Computed values

Al5Co2Ti4 (space group P2/m, monoclinic) by r²SCAN -> ΔEf -0.40 eV atom⁻¹
AgZn16Zr2 (space group R3m, rhombohedral) by r²SCAN -> ΔEf -0.19 eV atom⁻¹
As2Ni9Ti (space group P4/mmm, tetragonal) by r²SCAN -> ΔEf -0.23 eV atom⁻¹
Cu2GeNi (space group I4/mmm, tetragonal) by r²SCAN -> ΔEf -0.05 eV atom⁻¹
CLi2MnO7S (space group P2_1/m, monoclinic) by r²SCAN+U -> ΔEf -1.94 eV atom⁻¹
Ca4Au5Sn3 (space group Cm) by r²SCAN -> ΔEf -0.78 eV atom⁻¹
Ca3Au8Bi (space group R3m) by r²SCAN -> ΔEf -0.56 eV atom⁻¹
C3CdCsN3S3 (space group P2_1/c, monoclinic) by r²SCAN -> ΔEf -0.19 eV atom⁻¹
C23H16S (space group P-1, triclinic) by r²SCAN+rVV10 -> ΔEf 0.01 eV atom⁻¹
KLi2LaI6 (space group R3) by r²SCAN+rVV10 -> ΔEf -1.55 eV atom⁻¹
S4Sb2Sr (space group Cc, monoclinic) by r²SCAN+rVV10 -> ΔEf -0.90 eV atom⁻¹
InSe5Zn4 (space group R3m, rhombohedral) by r²SCAN+rVV10 -> ΔEf -0.69 eV atom⁻¹
Au2Ca (space group P6_3/mmc, hexagonal) by r²SCAN -> ΔEf -0.75 eV atom⁻¹
Pd2SrZn9 (space group I4_1/amd, tetragonal) by r²SCAN -> ΔEf -0.36 eV atom⁻¹
Ba3Cu2Ho2O10Pt (space group C2/m, monoclinic) by r²SCAN+U -> ΔEf -2.51 eV atom⁻¹
YH3 (space group P63cm) by r²SCAN -> ΔEf -0.71 eV atom⁻¹ [experiment: YH3 (hexagonal, P-3c1): formation enthalpy = -265.7 kJ/mol, or -0.6884 eV/atom (298 K)]
AgMnTe2 (space group Ibam, orthorhombic) by r²SCAN+rVV10 -> ΔEf -0.25 eV atom⁻¹
BBaRh4 (space group P6/mmm, hexagonal) by r²SCAN -> ΔEf -0.25 eV atom⁻¹
La2ZrNi9 (space group R-3m) by r²SCAN -> ΔEf -0.25 eV atom⁻¹
AlPt4Sc5 (space group P4/mmm, tetragonal) by r²SCAN -> ΔEf -1.14 eV atom⁻¹
AsCNaO7V (space group P2_1, monoclinic) by r²SCAN+U -> ΔEf -1.82 eV atom⁻¹
Cl2I2PdTl2 (space group Pmm2, orthorhombic) by r²SCAN+rVV10 -> ΔEf -0.75 eV atom⁻¹
K3PuTe6Zr2 (space group C2/m, monoclinic) by r²SCAN+rVV10 -> ΔEf -1.26 eV atom⁻¹
Na2In2Te3Se (space group C2) by r²SCAN+rVV10 -> ΔEf -0.77 eV atom⁻¹
Cu4InSn3Sr2 (space group P-4m2, tetragonal) by r²SCAN -> ΔEf -0.35 eV atom⁻¹
As2Cd (space group P2_1/c, monoclinic) by r²SCAN+rVV10 -> ΔEf -0.11 eV atom⁻¹ [experiment: As2Cd (I4122): formation enthalpy = -4.2 kcal/mol (298 K)]
EuHO5S (space group P2_1/c, monoclinic) by r²SCAN -> ΔEf -2.06 eV atom⁻¹
EuP2Zn2 (space group P-3m1, trigonal) by r²SCAN -> ΔEf -0.86 eV atom⁻¹
C6H6CuN8O4 (space group P2_1/c, monoclinic) by r²SCAN+rVV10 -> ΔEf -0.21 eV atom⁻¹
O6OsSr2Tl (space group P1, triclinic) by r²SCAN -> ΔEf -1.91 eV atom⁻¹
RuRh2PtGa4 (space group R-3m) by r²SCAN -> ΔEf -0.60 eV atom⁻¹
Pt3Rb2Se6U (space group Fmmm, orthorhombic) by r²SCAN+rVV10 -> ΔEf -1.01 eV atom⁻¹